Task: estimate the HSE result for the complex formed by a C dopant on an Al site and a Zn dopant on an Al site in corundum (Al2O3) (remark: C_Al–Zn_Al(-3) has rearranged away from the named sites; the host may rearrange around C_Al–Zn_Al(-3); C_Al–Zn_Al(-6) has rearranged away from the named sites; the host may rearrange around C_Al–Zn_Al(-6); C_Al–Zn_Al(-6) may not be converged).
Answer: (−6/−3) charge transition level above the VBM 6.69 eV and (−6/−3) charge transition level below the CBM 1.42 eV

Q: What does HSE give for interstitial H in chalcopyrite ZnSiAs2?
A: The (−1/+1) charge transition level above the VBM is 0.87 eV and the (−1/+1) charge transition level below the CBM is 0.90 eV.